Simulation summary

HSE06 predicts that Re on Si's site in α-quartz SiO2 [P3221] (charge -1, spin 2, about C2 symmetry, nucleus: Re with 4 O at 1.95 to 1.98 Å, part of the defect and with the most spin) (remark: transition-metal guests' couplings missed their lab check; the ground state is unsure; the orbital term is left out, and may be large) has a weakest principal component of the rhenium-187 hyperfine interaction of 959 MHz, an intermediate-magnitude principal value of the ¹⁸⁷Re hyperfine tensor of 978 MHz, a strongest principal component of the rhenium-187 hyperfine interaction of 983 MHz and a core-polarization part of the isotropic ¹⁸⁷Re hyperfine coupling of -1182 MHz.